First-principles data

At the DFT (r2SCAN) level, SrInGaO4 in Pnma, #62 shows a ΔE_f of -2.34 eV per atom.

At the r2SCAN+U level, TlBa2NiO5 in Imma shows a ΔE_f of -1.85 eV per atom.

In experiments on Nb2O5 (phase not stated), the formation enthalpy is -455.2 kcal/mol, or -2.82 eV/atom (298 K, combustion calorimetry). At the r2SCAN+rVV10 level, M-Nb2O5 in I4/mmm, #139 shows a ΔE_f of -2.89 eV per atom.

According to r2SCAN+U+rVV10, Ag7V2O2Br9 in Immm, #71 has a ΔE_f of -0.80 eV per atom.

At the r2SCAN+rVV10 level, Cs6Ni2O7 in P-1, #2 shows a ΔE_f of -1.31 eV per atom.

According to r2SCAN+D4, LiNb3O6 in Immm, #71 has a ΔE_f of -2.71 eV per atom.

According to DFT (PBE), Zr3Zn in Pm-3m, #221 has a ΔE_f of -0.14 eV per atom.

According to DFT (r2SCAN), Li2ZnGeS4 in Pc, #7 has a ΔE_f of -1.04 eV per atom.

Experiment gives LiHg3 (P63/mmc) a formation enthalpy of -113 kJ/mol, or -0.2928 eV/atom. At the DFT (r2SCAN) level, LiHg3 in P63/mmc shows a ΔE_f of -0.20 eV per atom.

According to r2SCAN+rVV10, BiMnS2Br in C2/m, #12 has a ΔE_f of -0.85 eV per atom.

At the DFT (PBE) level, Np4As2Te in I-42d, #122 shows a ΔE_f of -0.49 eV per atom.

According to DFT (r2SCAN), LiTlHfSe3 in Cmcm, #63 has a ΔE_f of -1.26 eV per atom.

According to r2SCAN+rVV10, PdCl3 in Immm, #71 has a ΔE_f of -0.62 eV per atom.

According to r2SCAN+rVV10, TlAgCd2Te3 in R3m has a ΔE_f of -0.33 eV per atom.

According to r2SCAN+D4, VOF3 in Pmm2, #25 has a ΔE_f of -2.82 eV per atom.

At the r2SCAN+rVV10 level, Bi3O4Br2 in Cmmm, #65 shows a ΔE_f of -1.19 eV per atom.

According to hybrid DFT (HSE06), CaSc2ThO6 in R3, #146 has a ΔE_f of -3.60 eV per atom.

At the r2SCAN+rVV10 level, CsThCl3F2 in Pnma, #62 shows a ΔE_f of -3.11 eV per atom.

According to DFT (PBE), K2TiS3 in C2/c, #15 has a ΔE_f of -1.39 eV per atom.

According to DFT (r2SCAN), L12 TaRh3 in Pm-3m has a ΔE_f of -0.65 eV per atom.

According to DFT (PBE), LiCaCu2As2 in P63/mmc has a ΔE_f of -0.60 eV per atom.

According to DFT (r2SCAN), CoFe2Se4 in C2/m, #12 (no spin) has a ΔE_f of -0.10 eV per atom.

According to DFT (r2SCAN), NaBiCu2F8 in I422 has a ΔE_f of -2.31 eV per atom.

At the r2SCAN+rVV10 level, ordered CrAs0.5P1.5 in Pm, #6 shows a ΔE_f of -0.38 eV per atom.

At the r2SCAN+rVV10 level, RbAuCl2 in C2/m, #12 shows a ΔE_f of -1.28 eV per atom.

According to DFT (r2SCAN), Nb3O7 in I-4m2, #119 has a ΔE_f of -2.83 eV per atom.

Measurements on MoS2 (P63/mmc) find a formation enthalpy of -276.1 kJ/mol (single crystal, 298 K). According to DFT (PBE), MoS2 in Cm, #8 has a ΔE_f of -0.76 eV per atom.

In experiments on BeF2 (α (hexagonal, α-quartz type)), the formation enthalpy is -245.4 kcal/mol, or -3.547 eV/atom (298 K, calorimetry plus transition enthalpy). At the DFT (PBE) level, BeF2 in P3121, #152 shows a ΔE_f of -3.25 eV per atom.

At the r2SCAN+rVV10 level, ScAlCO in R-3m, #166 shows a ΔE_f of -1.95 eV per atom.

According to DFT (r2SCAN), Li3VO4 in P63mc, #186 has a ΔE_f of -2.55 eV per atom.

At the DFT (r2SCAN) level, PtAlSb in F-43m, #216 shows a ΔE_f of -0.60 eV per atom.

At the DFT (r2SCAN) level, TiNb2WC4 in P3m1, #156 shows a ΔE_f of -0.57 eV per atom.